orthorhombic TiSi2 (Fddd), vacancy-mediated cobalt diffusion, from substitutional Co on the Si sublattice plus an Si vacancy, the most stable pair having Co on an Ti site, lattice parameters a < b < c
functional: optB86b-vdW on r²SCAN geometries
transition-state cobalt magnetic moment: 0 Bohr magnetons